{"compound": "ZnAl2O4 spinel", "space_group": "Fd-3m", "method": "BEEF-vdW", "calculated min. direct gap [eV]": 3.99}
{"compound": "Ba2V4Te3O18", "space_group": "C2/c, #15", "system": "r²SCAN-relaxed geometry", "method": "HSE06 with spin-orbit coupling", "calculated min. direct gap [eV]": 4.23}